Q: What does transition-state theory on rev-vdW-DF2//r2SCAN+rVV10 give for the reaction Mo(CO)6 → Mo(CO)5* + CO on adsorbate-free amorphous HfO$_2$ (lateral cell area 1.19 nm², under 10 Pa of gas) (remark: this method missed its lab check on sticking probabilities; one patch of a glass that a learned potential made)?
A: The E$_a$(from adsorbed state, 250 °C) in the Arrhenius rate law is 0.92 eV, the log10 of the forward rate constant from the adsorbed state (s⁻¹) at 250 °C is 3.8, the log10 of the reverse rate constant in s⁻¹ at 250 °C is 6.8 and the log10 of the reaction probability per surface collision at 250 °C is -6.7.

Q: What does transition-state theory on r2SCAN+rVV10 give for the reaction O-[C5H10F3Si]* + MoCl5 → O-MoCl4* + [C5H10F3Si]Cl at a full inhibitor layer of (dimethylamino)dimethyl(3,3,3-trifluoropropyl)silane (bound by SiMe2(C2H4CF3)(NMe2) + H* → SiC5H10F3* + C2H7N; 2.1 per nm²), less one molecule per cell, on amorphous SiO$_2$ with 4.1 OH per 100 Å² of surface (lateral cell area 1.45 nm², under 10 Pa of gas) (remark: not checked against measurements; one patch of a glass that a learned potential made; the slab has a lower form; with estimated vibrations)?
A: The log10 of the pre-exponential factor for the reaction from the adsorbed state in s⁻¹ at 400 °C is 13.2 and the log10 of the forward rate constant from the adsorbed state (s⁻¹) at 400 °C is -4.5.

Q: What does optB88-vdW//r2SCAN+rVV10 give for the reaction Ru(CO)3(dmbd·H)* + H2 → Ru(CO)2(dmbd·H)(H2)* + CO on TiN(111), with a full layer of O in the places of the next N, and H on one O in three, carrying the product of O-H* + Ru(dmbd)(CO)3 → O-Ru(CO)3(dmbd·H)* (A = 0.93 nm² per cell) (remark: not checked against measurements; a structure isn't fully relaxed)?
A: The energy change of reaction from isolated reactants to adsorbed products is 0.35 eV and the by-product desorption energy is 0.39 eV.

Q: What does transition-state theory on rev-vdW-DF2//r2SCAN+rVV10 give for the reaction C6H15O3Si* → C6H14O3Si + H* at a full inhibitor layer of trimethoxy(propyl)silane (bound by Si(nPr)(OMe)3 → SiC6H15O3* + ½ H2; 1.9 per nm²) on bare Ru(0001) (1.57 nm² cell) (remark: r2SCAN+rVV10 missed its lab check on layers' densities and losses)?
A: The Arrhenius parameter E$_a$ for the forward rate constant at 250 °C is 0.56 eV, the log10 of the forward rate constant in s⁻¹ at 250 °C is 7.9, the log10 of the reverse rate constant in s⁻¹ at 250 °C is 6.2, the −k$_B$ d ln k$_{des}$/d(1/T) of the gaseous product at 250 °C is 1.71 eV and the log10 of the rate coefficient for desorption of the gaseous product in s⁻¹ at 250 °C is 5.2.

Task: estimate the transition-state theory on optB88-vdW//r2SCAN+rVV10 result for the reaction Ru(tmm)(CO)3 → Ru(tmm)(CO)3* (between the inhibitors; Ru(tmm)(CO)3 = tricarbonyl(trimethylenemethane)ruthenium) at a full inhibitor layer of butanal (bound by butanal → C4H7O* + ½ H2; 4.0 per nm²), less one molecule per cell, on W(110) (clean surface) (lateral cell area 1.48 nm², under 10 Pa of gas) (remark: not checked against measurements; from a constrained structure, not a true saddle; the inhibitors move aside, over an unknown barrier; the top may be a constrained point on the way into the layer; the top may be too high; with estimated vibrations).
Answer: log10(net TOF / s⁻¹) at 150 °C, without competing reactions -7.0, log10(net TOF / s⁻¹) at 250 °C, without competing reactions -6.2 and log10(net TOF / s⁻¹) at 350 °C, without competing reactions -5.7

Task: estimate the transition-state theory on optB88-vdW//r2SCAN+rVV10 result for the reaction C4H3S* + H2 → thiophene + H* at a full inhibitor layer of thiophene (bound by thiophene → C4H3S* + ½ H2; 4.7 per nm²) on Cu(111) (clean surface) (lateral cell area 1.48 nm², under 10 Pa of gas) (remark: r2SCAN+rVV10 missed its lab check on layers' densities and losses; the loss may only thin the layer).
Answer: log10(net TOF / s⁻¹) at 150 °C, without competing reactions -11.2, log10(net TOF / s⁻¹) at 250 °C, without competing reactions -8.5, log10(net TOF / s⁻¹) at 350 °C, without competing reactions -6.7 and log10(net TOF / s⁻¹) at 450 °C, without competing reactions -5.4

Q: What does transition-state theory on HSE06-D3(BJ)//r2SCAN+rVV10 give for the reaction C8H11O3Si* + H2 → C8H12O3Si + H* at a full inhibitor layer of trimethoxy(phenyl)silane (bound by SiPh(OMe)3 + H* → SiC8H11O2* + CH4O; 1.8 per nm²) on amorphous Al2O3 with 7.2 OH per nm² (1.11 nm² cell, gas at 10 Pa) (remark: r2SCAN+rVV10 missed its lab check on layers' densities and losses; crowded by its periodic images; one patch of a glass that a learned potential made; the slab has a lower form; with estimated vibrations)?
A: The E$_a$(from adsorbed state, 250 °C) in the Arrhenius rate law is 1.71 eV, the log10 of the forward rate constant from the adsorbed state (s⁻¹) at 250 °C is -5.9 and the log10 of the reaction probability per surface collision at 250 °C is -24.8.